DFT results

## subsurface F_i in TiSi2(111) (C54 phase, Si termination), axes a < b < c, the most weakly bound atom of an adsorbed layer of 10.3 F atoms/nm² (7 per cell), with the others left on the surface, most stable site 2.15 to 4.3 Å deep
r2SCAN+rVV10 on rescaled rev-vdW-DF2 geometries results
remark: the same calculation in rev-vdW-DF2 missed its lab check on pure metals; the clean surface is partly reconstructed; the layer reconstructs the surface, and other reconstructions may be lower; metastable, as a structure with a displaced host atom lies lower
energy with respect to surface-adsorbed F: 4.29 eV

## Mo(110) with subsurface interstitial F, the most weakly bound atom of an adsorbed layer of 5.3 F atoms/nm² (3 per cell), with the others left on the surface, most stable site 2.15 to 4.3 Å deep
r2SCAN+rVV10 on rescaled rev-vdW-DF2 geometries results
remark: the same calculation in rev-vdW-DF2 missed its lab check on pure metals
energy with respect to surface-adsorbed F: 5.27 eV